DFT results

Formula; Space group; Case; Method; Remark; Result
Co5GaB2; #71; -; HSEsol; doubtful: it relaxed to a cell whose proportions differ from the given one's by over 8%; net moment 0.88 μB per atom
LaIn3Bi2; C2/c; (001) surface, 4.6 Å film; HSE06; -; computed smallest direct gap 0.422 eV
Sn3Ge7; Imm2; -; r²SCAN; -; density of states within about 0.4 eV of the Fermi level 0.068 states/eV per atom
CrSi; #129; (110) face, thickness t = 10.6 Å; PBEsol; -; density of states within about 0.2 eV of the Fermi level 0.586 states/eV per atom
La3AlO; #63; (100) face, thickness t = 7.6 Å; MS-PBEl; -; work function 2.02 eV
Pt3TeSe2S3; #8; -; vdW-DF-C09; -; computed band gap 0.00 eV
Mg2HfZrRh2Ga2; P-4m2; -; PBEsol; -; volume 16.6 Å³ per atom
Sn5S6Se4; -; 2D sheet; LDA; -; electron affinity 5.68 eV
SiGe3C4; #8; -; PBEsol; -; energy of mixing from SiC and GeC in the P63mc structure 8.709 meV/atom
HfH2S2; #12; -; rev-vdW-DF2; -; bulk modulus 17 GPa
Sc2CoSi2; #127; neutral Co on the Si site (Co_Si), pure-element reservoirs, 30-atom supercell; HSE06; doubtful: it includes the strain energy of another functional's geometry; defect formation energy -0.45 eV
Ge5Si11; P3m1; neutral Si vacancy (site 7 of 11), 64-atom cell, Si-rich; PET-OMAD-S (machine-learned potential); doubtful: the cell, or its vacuum, may be too small for this result; defect formation energy 2.93 eV
In6GaPAs6; #8; -; r²SCAN; -; computed gap between filled and empty levels 0.035 eV
Ir4PtAl5; P4/mmm; (110) surface, 4.1 Å film; HSE06; doubtful: it includes the strain energy of another functional's geometry; surface energy 2.35 J/m²
MnAl4; -; (110)-oriented slab, approximately 9 Å thick, {210} in cubic notation, with gallium replacing the outermost aluminum; PBEsol; -; "mean distance to the nearest neighbour 2.631 Å; height between the outermost atoms 7.789 Å; distance from a replaced site to the nearest atom of the rest of the film 2.658 Å"
Au3Al3SeS5; Cm; -; r²SCAN; -; elastic Debye temperature 272.2 K
Ruddlesden-Popper Ba2SnO4; I4/mmm; Au substituting for Sn, 1 in 5; TASK; -; "computed widest gap near the Fermi level 2.136 eV; computed gap between filled and empty levels 0.477 eV"
TlSnCl3; #2; -; HISS; -; "computed widest gap near the Fermi level 3.815 eV; computed gap between filled and empty levels 3.815 eV"
CaLaTi2O6; #155; neutral Ca on the La site (Ca_La), calculated in a cell of 40 atoms; PBEsol+U; -; density of states within about 0.4 eV of the Fermi level 0.263 states/eV per atom
NaFeF3; Pnma; (001) surface, 8.1 Å film; WC; doubtful: it includes the strain energy of another functional's geometry; surface energy 0.56 J/m²
Cd3Se2Te; #44; -; HSE06; -; computed band gap 1.30 eV
Ag3Cu2; #123; Cd substitutional on Ag (Cd_Ag) (next to 12 Ag), 1-in-24 replacement; r²SCAN; -; density of states within about 0.4 eV of the Fermi level 0.271 states/eV per atom
InBiS; -; Te substitutional on S (Te_S) in a sheet, 1-in-12 replacement; PBEsol+D3(BJ); -; ionization potential 4.78 eV
6H-ZnS; #186; Te substitutional on Zn (Te_Zn) (site 2 of 3), 1-in-24 replacement; LDA; doubtful: it includes the strain energy of another functional's geometry; substitution energy 4.00 eV